Calculated properties

At the DFT (r2SCAN) level, W on Al's site in Al3Ti (I4/mmm) (the 4d Al site, D022 structure) (remark: not checked against measurements) shows a formation energy above that of the most favorable W site, at the Al-rich extreme where the formation energy of a native defect falls to zero of 3.16 eV, a formation energy above that of the most favorable W site, at the Ti-rich extreme where the formation energy of a native defect falls to zero of 0.52 eV and a defect formation energy relative to the lowest-energy W site, with chemical potentials halfway between their extremes of 1.84 eV.